Calculated properties

According to GGA-PBEsol, TiSiO4 [P63mc] has a volume of 20.6 Å³/atom.
At the optB88-vdW level, TaPt2S3Se3 [P3m1, trigonal] shows a density of states within about 0.4 eV of the Fermi level of 0.252 states/eV per atom.
At the r2SCAN+rVV10 level, TiSi2C3 [P3m1, trigonal] (remark: doubtful) shows an electron effective mass of 0.79 m_e.
According to SevenNet-0 (machine-learned potential), Hf4TiVN4 [Cm] has a formation energy of -1.40 eV/atom.
According to r2SCAN+SOC, NbMo3 [Immm, orthorhombic] has a density of states within about 0.4 eV of the Fermi level of 0.493 states/eV per atom.
According to GGA-PBEsol, a (100) film of KMnF3 (about 9 Å thick, with Br for the outermost F) has a largest spin moment on one atom of 4.337 μB.
According to r2SCAN+D3(BJ)-ATM, K2HfTaO6 [Fm-3m, cubic] has a density of states within about 0.4 eV of the Fermi level of 0.489 states/eV per atom.
At the PBEsol+DMFT level, Ta2NbW2Mo4 [C2/m, monoclinic] shows a calculated band gap of 0.00 eV.
At the r²SCAN level, Ta substituting for Al in Al [Fm-3m] (3.7% Ta) shows a lattice constant a of 4.000 Å, a mean distance from the doped site to its 12 nearest neighbours of 2.800 Å and a change in volume per atom of 0.452 %.
According to HSE12s, the (101) surface of La4YGa5 [P4/mmm] (3.6 Å film) has a work function of 3.07 eV.
According to r2SCAN+rVV10, a neutral Ni-on-Zn antisite (site 1 of 5) in Y2NiZn7 [P-4m2] (30-atom cell, from the pure elements) has a formation energy of 0.17 eV.
At the r2SCAN+rVV10 level, the Co2CuAl4 (101) surface [I4/mmm, tetragonal] (11.0 Å film) (remark: doubtful: it includes the strain energy of another functional's geometry) shows a surface energy of 1.74 J/m2.
According to r²SCAN, Fe2Pd3Ni3 [Pmmm, orthorhombic] has a lattice constant a of 3.659 Å, a lattice constant b of 3.742 Å and a lattice constant c of 7.416 Å.
At the GGA-PBEsol level, a neutral Si vacancy (site 2 of 3) in Ti2VSi3 [Amm2] (36-atom cell) shows a density of states within about 0.4 eV of the Fermi level of 0.743 states/eV per atom.
At the r2SCAN+SOC level, CuIn5 [I4/mcm] (remark: doubtful: it includes the strain energy of another functional's geometry) shows a formation energy of 0.02 eV/atom.
According to TM, a beryllium dopant on a nitrogen site (Be_N) in CN [Pnnm, orthorhombic] (6.25% Be) has a net spin moment of the cell of 0.973 μB and a largest spin moment on one atom of 0.210 μB.
At the GGA-PBEsol level, the Zr3SiO (100) surface [Cmcm, orthorhombic] (3.5 Å film) shows a work function of 3.36 eV.
At the HSE level, the (100) facet of lead metastannate (PbSnO3) [C2/m, monoclinic] (18.8 Å film) shows an ionization potential of 7.16 eV.
According to rVV10, a sheet of sodium hexachlorozirconate(IV) (Na2ZrCl6) [R-3, rhombohedral] (1 layer) has an electron affinity of 4.52 eV.
According to AK13, P substituting for Se (site 2 of 3) in SrSn4Se5 [C2/m] (1 in 15) (remark: doubtful: the cells may differ in a second way, such as a distortion that only some of them made, so their differences needn't come from the stated change) has a calculated widest gap near the Fermi level of 0.900 eV.
According to r2SCAN+rVV10, a sheet of 1T-CrTe2 [P-3m1] (3 layers) has a density of states within about 0.2 eV of the Fermi level of 0.441 states/eV per atom, a spin polarisation near the Fermi level of 38.99 % and a largest spin moment on one atom of 3.068 μB.
According to LDA, Zr2Sn4S5ClSe6 [Pm, monoclinic] (close pair) has an interaction energy of the pair (negative for attraction) of 0.207 eV.
According to GGA-PBEsol, the (100) surface of SrAc2S2H4 [I4/mmm] (8.3 Å film) has an electron affinity of 2.48 eV.
According to rVV10, the RbKS (110) surface [Pnma, orthorhombic] (10.6 Å film) has an electron affinity of 1.74 eV.